A N atom occupying an O lattice site in monoclinic Li2O2 [No. 12] was studied in r²SCAN with HSE06 band edges, where its donor level (0/+1) above E_v equals 1.28 eV, its donor level (0/+1) below E_c equals 3.62 eV, its acceptor level (-1/0) above E_v equals 3.66 eV and its acceptor level (-1/0) below E_c equals 1.25 eV. Within DFT (r2SCAN), a trigonal Y2BaS3(0001) slab [No. 164] (terminated by a half-occupied layer of Ba, with S beneath) is found to have an E_surf of 0.84 J/m2. Within hybrid DFT (HSE06), a Ca atom occupying an Al lattice site paired with a Mg atom occupying an Al lattice site in corundum (Al2O3) is found to have a binding energy (> 0 is attractive) for (Ca_Al–Mg_Al)^{×} from Ca_Al^{×} + Mg_Al^{×} of 0.91 eV, a binding energy (> 0 is attractive) for (Ca_Al–Mg_Al)′ from Ca_Al^{×} + Mg_Al′ of 0.33 eV and a binding energy (> 0 is attractive) for (Ca_Al–Mg_Al)′′ from Ca_Al′ + Mg_Al′ of -0.48 eV. Within DFT (r2SCAN), a tetragonal IrBa3O7(301) slab [No. 127] (terminated by 2 O, with Ba beneath) is found to have an E_vac − E_F of 4.61 eV. Within hybrid DFT (HSE06), BiSbTe2S [R3m] is found to have a computed band gap of the monolayer of 1.26 eV. Within DFT (r2SCAN), SNAS (NbAl3Sr3Si2O14) is found to have a volume of 12.8 Å³/atom. Within r²SCAN+rVV10, monoclinic MoO3 [No. 7] is found to have an E_exf per unit area of 31.9 meV/Å², an E_exfol/atom of 52 meV per atom, an interlayer binding energy without relaxation of the isolated layer of 63.2 meV/Å², an interlayer binding energy for an energetically more favourable stacking of 50.3 meV/Å² and a vacuum potential jump across the isolated layer of 3.04 eV. An In atom occupying a Zr lattice site in orthorhombic ZrHfO4 [No. 65] was studied in r²SCAN with HSE06 band edges (remark: further charges may be stable), where its ZPL position for electron capture by a center of charge 0 equals 4.67 eV, its Franck-Condon shift d_FC for capture of an electron by a center of charge 0 equals 1.27 eV, its average vibrational quantum for electron capture by a centre of charge 0 equals 48 meV, its lower bound on the HR factor for electron capture at charge 0 equals 26.3, its classical barrier for nonradiative electron capture in the 0 charge state equals 2.27 eV and its photoluminescence peak energy for radiative recombination of a conduction-band electron with the defect in charge state 0 equals 3.40 eV. Within r²SCAN+rVV10, a rhombohedral MgSe(11-20) slab [No. 160] (MgSe-terminated, with MgSe beneath) is found to have an E_surf of 0.61 J/m2. A Si atom occupying a Ga lattice site in rhombohedral Ga2SrAs2O7 [No. 155] (at the chemical potential limit most favorable to the defect) was studied in r²SCAN with HSE06 band edges (remark: further charges may be stable; The perfect crystal gains by a distortion that a defect or a carrier set off in another calculation, so it is probably unstable at 0 K, and these numbers are for the undistorted form), where its formation energy with the Fermi level at midgap equals 0.48 eV. The O self-interstitial in alpha-V2Mg2O7 was studied in hybrid DFT (HSE06), where its transition level (0/+2) above E_v equals 1.80 eV, its transition level (0/+2) below E_c equals 2.99 eV, its transition level (-2/0) above E_v equals 3.30 eV and its transition level (-2/0) below E_c equals 1.49 eV. Within r²SCAN with HSE06 band edges, a vacant P site in CuPt-ordered Ga2AsP [No. 160] (remark: further charges may be stable) is found to have a zero-phonon energy for hole capture at a centre of charge -3 of 1.01 eV, an E_rel (h⁺ capture at q = -3) of 0.06 eV, an emission peak energy for radiative hole capture in charge state -3 of 0.95 eV and a PL band width W(300 K) for hole capture by the -3 state of 0.13 eV.